compound  symmetry  system  functional  calculated band gap [eV]
Au2CuSn  No. 156  at 8 gigapascals  r2SCAN meta-GGA  0.00